Simulation summary

[PBE0@PBE] Cd2CaP2(11-20) (P-3m1, No. 164), 4.3 Å thick: EA = 2.96 eV